Simulation summary

compound & space group & system & functional & remark & result \\
\hline
Ru(0001), with a quarter layer of O in hcp hollows (2×2) & - & O atom (bonded to O, and to Ru of the surface) of intact adsorbed O3, coverage 0.99 per nm² & r²SCAN+rVV10 & at best metastable, as a reacted form is lower & length of the O–O bond 1.38 Å; adsorbate–surface O–Ru bond length 1.95 Å; z coordinate relative to the highest non-hydrogen atom of the slab without adsorbate 0.8 Å \\
alpha-quartz SiO2 & P3221 & Ge on Si's site next to interstitial O, charge +2, C1 symmetry & r²SCAN & - & O-O bond distance at the defect site 1.223 Å; total spin magnetic moment 2 Bohr magnetons \\